Calculated properties

Task: estimate the r2SCAN+rVV10 with HSE06 band edges result for a missing tellurium atom in indium telluride InTe (R-3m) (in the growth that favours it most).
Answer: formation energy with Fermi level at valence band top (charge 0) 1.48 eV, formation energy with Fermi level at valence band top (charge -1) 1.96 eV, formation energy with Fermi level at valence band top (charge -2) 2.59 eV and formation energy with Fermi level at valence band top (charge -3) 4.17 eV

Task: estimate the DFT-r2SCAN result for the (010) surface of Sr2RhSbO6 (P21/c) (ending in 2 O over Sr).
Answer: outer atoms move out from slab middle (O) -0.11 Å

Task: estimate the r2SCAN+rVV10 with HSE06 band edges result for zinc-site holmium in magnesium zinc telluride Mg<sub>2</sub>ZnTe<sub>3</sub> (Cc) (remark: 4f levels left out).
Answer: transition level above valence band (+1/-1) 2.32 eV and transition level below conduction band (+1/-1) 0.61 eV

Q: What does r2SCAN+rVV10 with HSE06 band edges give for a missing molybdenum atom in ordered W<sub>0.5</sub>Mo<sub>0.5</sub>Se<sub>2</sub> (P-3m1) (remark: further charges may be stable)?
A: The emission width at 300 K (electron capture at charge 0) is 0.20 eV.

Q: What does DFT-HSE06 give for a missing barium atom in Ba<sub>3</sub>F<sub>3</sub>N (P2<sub>1</sub>/m) (site 2e at 0.22 0.25 0.92) (remark: further charges may be stable)?
A: The transition level above valence band (-1/-2) is 0.57 eV and the transition level below conduction band (-1/-2) is 1.71 eV.

Task: estimate the r2SCAN+U+rVV10 result for Tl<sub>2</sub>MnF<sub>5</sub>·H<sub>2</sub>O (100) (Cmcm) (outermost layer Tl, subsurface F).
Answer: moment within spheres of topmost atoms (Mn) 3.24 μB

Task: estimate the r2SCAN+rVV10 result for H<sub>2</sub>KN (111) (P2<sub>1</sub>/m) (outermost layer H, subsurface N).
Answer: surface energy 0.21 J/m²

Q: What does DFT-r2SCAN give for the gadolinium zirconium oxide Gd<sub>2</sub>Zr<sub>2</sub>O<sub>7</sub> (Fd-3m)?
A: The formation energy is -3.75 eV per atom.

Q: What does DFT-r2SCAN give for the (100) surface of scandium hafnium silicide ScHf<sub>3</sub>Si<sub>4</sub> (Pm) (outermost layer ScSi, subsurface Si)?
A: The work function is 3.57 eV.

Task: estimate the r2SCAN+rVV10 result for Al<sub>2</sub>SeTe<sub>2</sub> (010) (Imm2) (outermost layer AlTe, subsurface Se).
Answer: outer atoms move out from slab middle (Al) -0.35 Å and outer atoms move out from slab middle (Te) 0.64 Å

Q: What does r2SCAN+U give for a configurationally random alloy of YV<sub>x</sub>Fe<sub>1−x</sub>O<sub>3</sub> (x = 0.25) (Pnma)?
A: The mean sizes of spin moments in atomic spheres (Fe) is 3.93 μB and the mean sizes of spin moments in atomic spheres (V) is 1.43 μB.

Q: What does DFT-r2SCAN give for hafnium-site scandium adjacent to interstitial hydrogen in monoclinic HfO<sub>2</sub> (P2<sub>1</sub>/c)?
A: The transition level above valence band (0/-2) is 3.56 eV.

Q: What does r2SCAN with HSE06 band edges give for a missing bismuth atom in orthorhombic B<sub>3</sub>BiO<sub>6</sub> (in the growth that favours it most) (remark: further charges may be stable)?
A: The formation energy with Fermi level at valence band top (charge -3) is 9.57 eV.

Task: estimate the DFT-r2SCAN result for a ZnMg₆CuO₈(101) slab (#123) (terminated by a half layer of Mg₂O₂ over CuMgO₂).
Answer: work function 3.48 eV

Task: estimate the r2SCAN+rVV10 result for the (110) surface of Cu2CdGeTeSe3 (Cm) (ending in half a plane of Te over Cu and, on the other side, ending in half a plane of Te over Cd).
Answer: mean surface energy 0.61 J/m² and mean tensile surface stress averaged over directions 0.5 N/m

Q: What does DFT-r2SCAN give for C<sub>i</sub> diffusion in wurtzite AlN (q = -2) (remark: In r2SCAN a form with the displaced host atom further from the guest, or the host further rearranged, lies up to 0.1 eV below the lowest compact form; this method missed its lab check)?
A: The migration barrier (in all three dimensions) is 1.75 eV.